DFT results

With RPBE-D3//r²SCAN+rVV10, we obtain for hexafluoroacetylacetone (enol) adsorbed on α-cristobalite SiO2(101) with 2.4 OSiMe3 and 2.4 OH per nm² (adsorbed as the whole molecule, 0.61 per square nanometre) (remark: not checked against measurements; distant slab atoms move, so it may depend on the cell's size; one of several forms of this termination; at best metastable, as a reacted form is lower in r2SCAN+rVV10) a binding energy to the surface (negative if bound) of -0.46 eV.